Calculated properties

compound & system & theory & remark & nuclear quadrupole coupling constant C_Q of ¹⁷O [MHz] \\
\hline
amorphous InGaZnO4 & O atom (bonded to 3 In and 1 Ga; 3.56 Å from the defect) at an O vacancy holding one H (charge -1; as H on metal; the missing O was bonded to 1 In, 1 Ga and 1 Zn; nearest metals In at 1.5 Å, Ga at 1.6 Å, Ga at 2.6 Å, Ga at 3.5 Å and Ga at 3.6 Å) & HSE06 on r²SCAN geometries & such values missed their lab check; a learned potential made the glass; the structure isn't a minimum in HSE06; metals trap two of the electrons, and in HSE06 such forms are almost never as stable as charge +1 & -2.39 \\